Computed values

hexagonal MoRu (11-20) surface in P-6m2, d<sub>slab</sub> = 6.8 Å by revPBE → density of states within about 0.2 eV of the Fermi level 1.150 states/eV per atom
tetragonal TiWPd<sub>2</sub>Si<sub>4</sub> in P4/mmm, neutral Pd-on-W antisite, 32-atom host supercell, chemical potentials taken from the elemental phases by PET-OMAD-S (machine-learned potential) → formation energy -0.02 eV
rhombohedral SbVC<sub>2</sub> in R3m, 2D slab, 1 monolayer by PBE+D3(BJ) → calculated band gap 0.61 eV
orthorhombic TaNbO<sub>5</sub> (100) surface in Pmn2<sub>1</sub>, d<sub>slab</sub> = 7.7 Å by GGA-PBEsol → calculated smallest direct gap 2.933 eV